Simulation summary

compound, symmetry, system, functional, result, observed
Mg5HgSe4Te2, #156, -, r2SCAN, volume 29.1 Å³ per atom, -
LiNbO3-type magnesium titanate, -, [1-100] axis strained uniaxially by +2.25%, HSE06, calculated band gap 5.14 eV, unstrained MgTiO3 (R-3): band gap 3.7 eV (298 K)